Compound & Space group & Case & Method & Remark & Result \\
\hline
neodymium iodate (Nd(IO₃)₃) & P2₁/c, no. 14 & nitrogen dopant on an oxygen site (N_O), site 4e at 0.36 0.09 0.95 & r2SCAN with HSE06 band edges & further charges may be stable; 4f levels left out & transition level (3+/+) above Ev 1.82 eV; transition level (3+/+) below Ec 3.09 eV; acceptor level (0/-) above Ev 2.04 eV; acceptor level (0/-) below Ec 2.87 eV \\
Ag₂PdO₂ (011) & Immm, no. 71 & outermost layer Ag, subsurface O, from the bulk band edges & HSE06 & - & conduction band minimum below the vacuum level 4.94 eV \\